Computed values

At the DFT (PBEsol) level, CaPdSi3 in Cmmm, No. 65 (remark: without LO-TO splitting) shows a highest-frequency Γ mode without LO–TO splitting of 479 1/cm.

According to HSE06 hybrid DFT, Ca2Rh in I4/mmm (remark: without LO-TO splitting) has a highest-frequency Γ mode without LO–TO splitting of 226 1/cm.

At the SevenNet-l3i5 (machine-learned potential) level, LuZrSbO6 in P312, No. 149 (remark: without LO-TO splitting) shows a highest-frequency Γ mode without LO–TO splitting of 632 1/cm.

At the PET-OMat-S (machine-learned potential) level, SiNi3Ge2 in P3m1 (remark: without LO-TO splitting) shows a highest-frequency Γ mode without LO–TO splitting of 325 1/cm.

According to r2SCAN meta-GGA, FeZn2InN in P4/mmm, No. 123 (remark: not the ground state; doubtful: the cell isn't fully relaxed; without LO-TO splitting) has a highest-frequency Γ mode without LO–TO splitting of 536 1/cm.

At the r2SCAN+D3(BJ) level, C10H2F4O2S in P-1, No. 2 (under 2 GPa pressure) (remark: without LO-TO splitting) shows a highest-frequency Γ mode without LO–TO splitting of 3309 1/cm.

At the SevenNet-l3i5 (machine-learned potential) level, W5Al2C3 in R-3m, No. 166 (remark: without LO-TO splitting) shows a highest-frequency Γ mode without LO–TO splitting of 500 1/cm.

At the PET-OMat-S (machine-learned potential) level, In7P2As3Sb2 in Cm, No. 8 (remark: without LO-TO splitting) shows a highest-frequency Γ mode without LO–TO splitting of 294 1/cm.

At the r2SCAN meta-GGA level, K2PdCu2Cl8 in C2/m, No. 12 (remark: without LO-TO splitting) shows a highest-frequency Γ mode without LO–TO splitting of 357 1/cm.

At the PET-OMat-S (machine-learned potential) level, Ca2RuPtO6 in C2/m, No. 12 (remark: without LO-TO splitting) shows a highest-frequency Γ mode without LO–TO splitting of 602 1/cm.

At the DFT (PBEsol) level, K2CdSn in Cmcm (remark: without LO-TO splitting) shows a highest-frequency Γ mode without LO–TO splitting of 189 1/cm.

At the MACE-MPA-0 (machine-learned potential) level, FeIr4Zn2Sn in P4/mmm (remark: doubtful: it relaxed to a cell whose proportions differ from the given one's by over 8%; without LO-TO splitting) shows a highest-frequency Γ mode without LO–TO splitting of 225 1/cm.

According to EAM (force field), TiCo2CuAl2 in Amm2, No. 38 (remark: doubtful: it relaxed to a cell whose proportions differ from the given one's by over 8%; without LO-TO splitting) has a highest-frequency Γ mode without LO–TO splitting of 303 1/cm.

At the SevenNet-0 (machine-learned potential) level, HfSi6C3Ge4 in Cm (remark: without LO-TO splitting) shows a highest-frequency Γ mode without LO–TO splitting of 706 1/cm.

According to PET-OMat-S (machine-learned potential), Mg3InHf4Co6 in Pm, No. 6 (remark: without LO-TO splitting) has a highest-frequency Γ mode without LO–TO splitting of 315 1/cm.

According to SevenNet-l3i5 (machine-learned potential), ordered Hf0.5Ti0.5VN in Pm, No. 6 (remark: doubtful: it relaxed to a cell whose proportions differ from the given one's by over 8%; without LO-TO splitting) has a highest-frequency Γ mode without LO–TO splitting of 524 1/cm.

At the MACE-MPA-0 (machine-learned potential) level, Hf5Ga2Ge3 in R-3m, No. 166 (remark: without LO-TO splitting) shows a highest-frequency Γ mode without LO–TO splitting of 211 1/cm.

According to HSE06 hybrid DFT, Zr3GaC in Pm-3m, No. 221 (remark: without LO-TO splitting) has a highest-frequency Γ mode without LO–TO splitting of 613 1/cm.

According to DFT (PBEsol), Ru4AuGa5 in P4/mmm, No. 123 (remark: without LO-TO splitting) has a highest-frequency Γ mode without LO–TO splitting of 238 1/cm.

According to SevenNet-0 (machine-learned potential), BaHgCu2P2 in P-3m1, No. 164 (remark: doubtful: it relaxed to a cell whose proportions differ from the given one's by over 8%; without LO-TO splitting) has a highest-frequency Γ mode without LO–TO splitting of 213 1/cm.

At the PET-OMat-S (machine-learned potential) level, WTeO6 in P2/m, No. 10 (remark: without LO-TO splitting) shows a highest-frequency Γ mode without LO–TO splitting of 993 1/cm.

At the MACE-MPA-0 (machine-learned potential) level, Ca2HfO4 in I4/mmm, No. 139 (remark: without LO-TO splitting) shows a highest-frequency Γ mode without LO–TO splitting of 660 1/cm.

At the DFT (PBEsol) level, Mg3MnO4 in Cmmm, No. 65 (remark: not the ground state; without LO-TO splitting) shows a highest-frequency Γ mode without LO–TO splitting of 551 1/cm.

According to HSE06 hybrid DFT, A15 V3Pb (remark: without LO-TO splitting) has a highest-frequency Γ mode without LO–TO splitting of 258 1/cm.